Calculated properties

- MoPd8 [I4/mmm]: OFR2 density of states N(E) averaged over approximately EF ± 0.2 eV 0.889 states/eV per atom
- Cu8PdPt [P4/m], on the lattice of Ir8PdPt: r²SCAN density of states N(E) averaged over approximately EF ± 0.2 eV 0.395 states/eV per atom